Computed values

DFT-r2SCAN run on AlSiY2 (space group Amm2) finished: electrons per atom (filled shells, Y 4d) = 2.1, band centre from the Fermi level (filled shells, Y 4d) = -1.69 eV, electrons per atom (filled shells, Al 3p) = 2.3, band centre from the Fermi level (filled shells, Al 3p) = -2.25 eV, electrons per atom (filled shells, Si 3p) = 3.1, band centre from the Fermi level (filled shells, Si 3p) = -2.52 eV
r2SCAN+U run on LaMn2O7Sr2 (space group I4mm) finished: electrons per atom (filled shells, La 5d) = 1.2, band centre from the Fermi level (filled shells, La 5d) = -3.86 eV, electrons per atom (filled shells, La 4f) = 0.2, band centre from the Fermi level (filled shells, La 4f) = -3.06 eV, electrons per atom (filled shells, Mn 3d) = 4.9, band centre from the Fermi level (filled shells, Mn 3d) = -4.54 eV
r2SCAN+rVV10 run on MgGe3Br8 (space group R-3m) finished: electrons per atom (filled shells, Ge 4s) = 2.0, band centre from the valence band top (filled shells, Ge 4s) = -6.08 eV, electrons per atom (filled shells, Ge 4p) = 1.6, electrons per atom (filled shells, Br 4p) = 5.4, band centre from the valence band top (filled shells, Br 4p) = -2.42 eV
r2SCAN+rVV10 run on Cl6Fr2LiLu (space group Fm-3m) finished: electrons per atom (filled shells, Lu 5d) = 1.8, electrons per atom (filled shells, Lu 4f) = 14, band centre from the valence band top (filled shells, Lu 4f) = -2.55 eV, electrons per atom (filled shells, Cl 3p) = 5.6, band centre from the valence band top (filled shells, Cl 3p) = -1.07 eV